DFT results

compound  case  theory  remark  quadrupole coupling C_Q of ¹¹⁵In [MHz]
a-InZnO (In:Zn = 2:1)  In atom (bonded to 6 O at 2.07 to 2.46 Å), pristine structure from quench run 7  LAK on r2SCAN geometries  such values missed their lab check, which had only other elements; a learned potential made the glass; the sign means little, as η is near 1  -296